Crystal	Case	Method	Remark	Isotropic Ag-107 hyperfine coupling of the atom with the most spin (charge state +2) [MHz]
Ag_i near the a-HfO2/a-In3GaZn2O8 interface	0.5 Å into the amorphous In3GaZn2O8 from interface 2, bonded to 4 O at charge +3, bonded to 3 O + 1 Zn at charge +1	DFT-HSE06	one site in one model; this method missed its lab check	66.2